Compound	Space group	Method	Electronic contribution to the dielectric constant	Refractive index n	Birefringence	Reflectivity below the band gap	High-frequency polarizability α_∞ [Å³ per formula unit]
VP2O7	Fdd2, No. 43	DFT-HSE06	2.69	1.64	0.018	0.059	11.0